First-principles data

Q: What does r²SCAN+rVV10 give for CsZn4Sb3 (space group P4/mmm)?
A: The elastic shear modulus is 14 GPa and the Young modulus is 38 GPa.

Q: What does r2SCAN give for ScIr3H (space group Pm-3m)?
A: The elastic shear modulus is 146 GPa and the Young modulus is 370 GPa.

Q: What does PBE give for NdB6 (space group Pm-3m)?
A: The elastic shear modulus is 109 GPa and the Young modulus is 271 GPa.

Task: estimate the r²SCAN+rVV10 result for TlCuHfTe3 (space group Cmcm).
Answer: elastic shear modulus 21 GPa and Young modulus 53 GPa

Q: What does r2SCAN give for Ti2Ga2Al3Ge (space group P-4m2)?
A: The elastic shear modulus is 97 GPa and the Young modulus is 227 GPa.

Q: What does PBE give for YNi2Si2 (space group I4/mmm)?
A: The elastic shear modulus is 71 GPa and the Young modulus is 182 GPa.

Task: estimate the PBE result for cubic potassium fluorosilicate (space group Fm-3m).
Answer: elastic shear modulus 9 GPa and Young modulus 23 GPa

Q: What does r2SCAN give for orthorhombic MnCoSi?
A: The elastic shear modulus is 93 GPa and the Young modulus is 236 GPa.

Task: estimate the PBE result for Nb7Sb (space group P4/mmm).
Answer: elastic shear modulus 39 GPa and Young modulus 108 GPa

Q: What does PBE give for LaCoGe (space group I4_1md)?
A: The elastic shear modulus is 28 GPa and the Young modulus is 76 GPa.

Q: What does PBE give for PdPtZn (space group Pnma)?
A: The elastic shear modulus is 41.8 GPa and the Young modulus is 116 GPa.

Task: estimate the PBE result for Ni7As (space group Fm-3m).
Answer: elastic shear modulus 69 GPa and Young modulus 185 GPa

Q: What does r2SCAN give for GdPd8Bi (space group P4/m)?
A: The elastic shear modulus is 35 GPa and the Young modulus is 97 GPa.

Q: What does r2SCAN give for U2ZrSe3S3 (space group P-62m)?
A: The elastic shear modulus is 49 GPa and the Young modulus is 127 GPa.

Task: estimate the r2SCAN result for SrInGe (space group P6_3/mmc).
Answer: elastic shear modulus 28 GPa and Young modulus 68 GPa

Task: estimate the r²SCAN+U result for MnCrF5 (space group C2/c).
Answer: elastic shear modulus 37 GPa and Young modulus 96 GPa